We ran Stillinger-Weber (force field) on Cd3ZnSeTe3 (Cm) and found that its bulk modulus B_0 is 48 GPa.